compound, case, method, remark, result
amorphous InGaZnO4 of low density (5.24 g/cm³), nearest metal to an H on metal at an O vacancy holding two H (charge 0), LAK on r2SCAN geometries, such values missed their lab check; a learned potential made the glass; most sites include a lasting rearrangement of the glass, mean absolute ⁶⁷Zn quadrupolar coupling constant C_Q over 6 sites where that atom is Zn 24.8 MHz; minimum magnitude of the ⁶⁷Zn quadrupolar coupling constant C_Q over 6 sites where that atom is Zn 15.4 MHz; max abs(C_Q) of ⁶⁷Zn over 6 sites where the atom is Zn 34.5 MHz; 1σ spread in the magnitude of C_Q(⁶⁷Zn) across 6 Zn sites 7.9 MHz
a-InGaZnO (In:Ga:Zn = 4:1:1), nearest metal to an H on metal at an O vacancy holding one H (charge -1; with two electrons trapped on metals), HSE06 on r2SCAN geometries, such values missed their lab check; a learned potential made the glass; most sites may ionize in a larger cell; some sites include a lasting rearrangement of the glass; most sites are probably less stable than at charge +1, mean absolute ⁶⁷Zn quadrupolar coupling constant C_Q over 6 sites where that atom is Zn 23.9 MHz; minimum magnitude of the ⁶⁷Zn quadrupolar coupling constant C_Q over 6 sites where that atom is Zn 19.0 MHz; max abs(C_Q) of ⁶⁷Zn over 6 sites where the atom is Zn 32.8 MHz; 1σ spread in the magnitude of C_Q(⁶⁷Zn) across 6 Zn sites 5.1 MHz
amorphous In-Ga-Zn oxide (In:Ga:Zn = 1:2:1), nearest metal to an H on metal at an O vacancy holding one H (charge +1), DFT-r2SCAN, such values missed their lab check; a learned potential made the glass; some sites include a lasting rearrangement of the glass, mean absolute ⁶⁷Zn quadrupolar coupling constant C_Q over 4 sites where that atom is Zn 21.2 MHz; minimum magnitude of the ⁶⁷Zn quadrupolar coupling constant C_Q over 4 sites where that atom is Zn 13.5 MHz; max abs(C_Q) of ⁶⁷Zn over 4 sites where the atom is Zn 34.2 MHz; 1σ spread in the magnitude of C_Q(⁶⁷Zn) across 4 Zn sites 9.0 MHz; average magnitude of C_Q(⁷¹Ga) over 18 such Ga sites 20.8 MHz; minimum magnitude of C_Q(⁷¹Ga) over 18 such Ga sites 3.8 MHz
a-InGaZnO (In:Ga:Zn = 2:1:3), metal with a share of the trapped electrons at interstitial H (charge -1; with two electrons trapped on metals), LAK on r2SCAN geometries, such values missed their lab check; a learned potential made the glass; most sites may ionize in a larger cell; some sites include a lasting rearrangement of the glass; most sites are probably less stable than at charge +1, mean absolute ⁶⁷Zn quadrupolar coupling constant C_Q over 12 sites where that atom is Zn 21.2 MHz; minimum magnitude of the ⁶⁷Zn quadrupolar coupling constant C_Q over 12 sites where that atom is Zn 9.1 MHz; max abs(C_Q) of ⁶⁷Zn over 12 sites where the atom is Zn 32.7 MHz; 1σ spread in the magnitude of C_Q(⁶⁷Zn) across 12 Zn sites 8.7 MHz
a-InGaZnO (In:Ga:Zn = 1:3:6), metal with a share of the trapped electrons at an O vacancy holding one H (charge -1; with two electrons trapped on metals), DFT-r2SCAN, such values missed their lab check; a learned potential made the glass; most sites may ionize in a larger cell; some sites include a lasting rearrangement of the glass; most sites are probably less stable than at charge +1, mean absolute ⁶⁷Zn quadrupolar coupling constant C_Q over 21 sites where that atom is Zn 25.7 MHz; minimum magnitude of the ⁶⁷Zn quadrupolar coupling constant C_Q over 21 sites where that atom is Zn 8.0 MHz; max abs(C_Q) of ⁶⁷Zn over 21 sites where the atom is Zn 49.9 MHz; 1σ spread in the magnitude of C_Q(⁶⁷Zn) across 21 Zn sites 10.8 MHz
a-InGaZnO (In:Ga:Zn = 3:2:1), metal atom (of those within 4 Å) whose 1s level changes most at interstitial H (charge +1), LAK on r2SCAN geometries, such values missed their lab check; a learned potential made the glass; some sites include a lasting rearrangement of the glass, mean absolute ⁶⁷Zn quadrupolar coupling constant C_Q over 4 sites where that atom is Zn 34.1 MHz; minimum magnitude of the ⁶⁷Zn quadrupolar coupling constant C_Q over 4 sites where that atom is Zn 11.6 MHz; max abs(C_Q) of ⁶⁷Zn over 4 sites where the atom is Zn 54.7 MHz; 1σ spread in the magnitude of C_Q(⁶⁷Zn) across 4 Zn sites 20.4 MHz; average magnitude of C_Q(⁷¹Ga) over 16 such Ga sites 19.3 MHz; minimum magnitude of C_Q(⁷¹Ga) over 16 such Ga sites 12.4 MHz
a-InGaZnO (In:Ga:Zn = 3:1:1), metal with a share of the trapped electrons at interstitial H (charge -1; with two electrons trapped on metals), DFT-r2SCAN, such values missed their lab check; a learned potential made the glass; most sites may ionize in a larger cell; some sites aren't minima in HSE06; some sites include a lasting rearrangement of the glass; most sites are probably less stable than at charge +1, mean absolute ⁶⁷Zn quadrupolar coupling constant C_Q over 8 sites where that atom is Zn 20.4 MHz; minimum magnitude of the ⁶⁷Zn quadrupolar coupling constant C_Q over 8 sites where that atom is Zn 10.5 MHz; max abs(C_Q) of ⁶⁷Zn over 8 sites where the atom is Zn 32.9 MHz; 1σ spread in the magnitude of C_Q(⁶⁷Zn) across 8 Zn sites 7.8 MHz